First-principles data

Formula, Space group, System, lab value, Theory, Remark, Result
In4N3P, "Cm, no. 8", -, -, PBEsol+D3, doubtful: it includes the strain energy of another functional's geometry, formation energy from the elements -0.11 eV atom⁻¹
zircon-type LuVO4, I41/amd, -3% biaxial strain in the (001) plane, "LuVO4 (zircon-type, I41/amd): density = 6.266 g/cm³ (single crystal, 296 K, X-ray density, single-crystal X-ray diffraction); unstrained LuVO4 (zircon, I41/amd): a = 7.026, c = 6.231 Å", HSE06, -, a 6.842 Å; cell parameter along the c axis 6.348 Å; density ρ 6.481 g/cm^3; mean nearest-neighbor separation 1.773 Å; minimum first-shell coordination distance d_min of O 1.689 Å; longest O bond length in the first coordination shell 1.689 Å
IrNi8, "I4/mmm, no. 139", -, -, HSE06, -, total magnetic moment per atom 0.98 μB per atom
K2CaZrSe4, P2/m, -, -, PET-MAD-S 1.6 (machine-learned potential), -, softest optical mode frequency at q = 0 (negative if unstable) 49.25 cm-1
SrNiPdSi, "R3m, no. 160", -, -, PET-OMat-S (machine-learned potential), -, average volume per atom 20.1 A^3/atom
Ga2Sn4BiAs, "P1, no. 1", -, -, HSE06, doubtful: it includes the strain energy of another functional's geometry, formation energy from the elements 0.01 eV atom⁻¹
C30H20OTe, "P-1, no. 2", -, -, r²SCAN+D3(BJ), without LO-TO splitting, highest phonon wavenumber at q = 0 (without LO–TO splitting) 3248 cm-1
Na2SnBr4, Cmmm, -, -, PBEsol, -, elastic Debye temperature θD 150.7 K
C4H4Cl2, "P-1, no. 2", -, -, MS-PBEl, doubtful: it includes the strain energy of another functional's geometry, formation energy from the elements -0.05 eV atom⁻¹
alpha-cristobalite GeO2, -, "under uniaxial strain of +2% in the [100] direction, other dimensions fixed", -, HSE06, -, mean nearest-neighbor separation 1.735 Å; minimum first-shell coordination distance d_min of Ge 1.735 Å; longest Ge bond length in the first coordination shell 1.739 Å
Mg3CdIr4Rh4Al4, "P-43m, no. 215", -, -, SOGGA, -, formation energy from the elements -0.60 eV atom⁻¹
AgFeClBr3, "P1, no. 1", -, -, revM11, -, highest spin magnetic moment among all atomic sites 4.021 Bohr magnetons